Simulation summary

We ran r²SCAN+rVV10 on the reaction [C8H17O3P]H* + MoCl5 → [C8H17O3P]MoCl4* + HCl at a full inhibitor layer of octylphosphonic acid (bound by OctPO3H2 → PC8H18O3* + ½ H2; 5.9 per nm²), less one molecule per cell, on pristine Mo(110) (1.54 nm² cell) (remark: not checked against measurements; a higher saddle may lie on the way; from a constrained structure, not a true saddle; the reference layer relaxed to a lower form) and found that its apparent activation energy relative to the separated reactants is -0.60 eV.